{"compound": "rock-salt MnO", "space_group": "Fm-3m, No. 225", "system": "(1 0 0) surface", "method": "DFT-r2SCAN", "remark": "on (100), next to Mn", "dissociative chemisorption energy of NH3 with fragments on neighbouring sites at the r²SCAN level [eV]": 0.90}
{"compound": "Ca4SnGe", "space_group": "P21/m", "system": "(100) surface", "method": "DFT-r2SCAN", "remark": "on (100), N next to Ca, H to Ge", "dissociative chemisorption energy of NH3 with fragments on neighbouring sites at the r²SCAN level [eV]": -1.23}
{"compound": "CrB-type NbB", "system": "(1 1 1) surface", "method": "DFT-r2SCAN", "remark": "on (111), nearest to B and Nb", "dissociative chemisorption energy of NH3 with fragments on neighbouring sites at the r²SCAN level [eV]": -1.78}
{"compound": "BiSnLa4ON", "space_group": "Pmn2_1, No. 31", "system": "(1 2 0) surface", "method": "DFT-r2SCAN", "remark": "on (120), N next to La, H to N", "dissociative chemisorption energy of NH3 with fragments on neighbouring sites at the r²SCAN level [eV]": -1.00}
{"compound": "orthorhombic SnZnN2", "space_group": "Pna2_1, No. 33", "system": "(0 1 0) surface", "method": "DFT-r2SCAN", "remark": "on (010), N next to Sn, H to N", "dissociative chemisorption energy of NH3 with fragments on neighbouring sites at the r²SCAN level [eV]": -2.28}
{"compound": "Sn2ZnSr5N2", "space_group": "P4/mmm, No. 123", "system": "(0 0 1) surface", "method": "DFT-r2SCAN", "remark": "on the Sr2N side of (001), N next to Sr, H to N", "dissociative chemisorption energy of NH3 with fragments on neighbouring sites at the r²SCAN level [eV]": -1.71}
{"compound": "Sc4As3Se", "space_group": "Cmmm, No. 65", "system": "(0 1 0) surface", "method": "DFT-r2SCAN", "remark": "on the ScAs side of (010), N next to Sc, H to As", "dissociative chemisorption energy of NH3 with fragments on neighbouring sites at the r²SCAN level [eV]": 0.64}
{"compound": "HfZr3C4", "space_group": "Pm-3m", "system": "(100) surface", "method": "DFT-r2SCAN", "remark": "on the HfZrC2 side of (100), N next to Hf, H to C", "dissociative chemisorption energy of NH3 with fragments on neighbouring sites at the r²SCAN level [eV]": -0.52}
{"compound": "Np2P2H", "space_group": "Ibam, No. 72", "system": "(0 1 0) surface", "method": "DFT-r2SCAN", "remark": "on (010), N next to Np, H to P", "dissociative chemisorption energy of NH3 with fragments on neighbouring sites at the r²SCAN level [eV]": 0.25}
{"compound": "BaMn2AsN", "space_group": "Cmcm", "system": "(112) surface", "method": "DFT-r2SCAN", "remark": "on (112), N next to Ba and Mn, H to N", "dissociative chemisorption energy of NH3 with fragments on neighbouring sites at the r²SCAN level [eV]": -1.39}